Computed values

Fe migration by the interstitial mechanism in Ta4N5 (I4/m) was studied in r²SCAN, where its QTAIM (Bader) net atomic charge of Fe at the saddle point equals 0.83 e, its local magnetic moment on Fe in the transition state equals 2.55 Bohr magnetons, its relaxation volume ΔV_rel at the transition state equals 13.3 Å3, its d_min(Fe-N) at the TS equals 1.97 Å and its d_min(Fe-Ta) at the TS equals 2.50 Å.